[r2SCAN] SrAuSnF7 (Ima2): ΔHf = -2.78 eV atom⁻¹
[r2SCAN] HfTi2N4 (R-3m): ΔHf = -1.71 eV atom⁻¹
[r2SCAN+rVV10] MoAu3P2 (Cm): ΔHf = -0.24 eV atom⁻¹
[r2SCAN] Sc3GaN4 (P3m1): ΔHf = -1.76 eV atom⁻¹
[r2SCAN] HfCo3 (Cmcm): ΔHf = -0.09 eV atom⁻¹
[r2SCAN] Sr3V2MoGe3 (Pmma): ΔHf = -0.48 eV atom⁻¹
[r2SCAN] V2FeIr (Cmcm), no spin: ΔHf = -0.18 eV atom⁻¹
[PBEsol] LaNb3Te3O18 (P-3m1): ΔHf = -1.91 eV atom⁻¹
[r2SCAN+U+rVV10] CoSnNbO6 (P321): ΔHf = -2.13 eV atom⁻¹
[r2SCAN] Ba2ZnPdO4 (C2/c): ΔHf = -2.01 eV atom⁻¹
[r2SCAN] KSr5Ti4NbVN12 (P4mm): ΔHf = -1.44 eV atom⁻¹
[r2SCAN] ErCrCoSi2 (Cmme): ΔHf = -0.61 eV atom⁻¹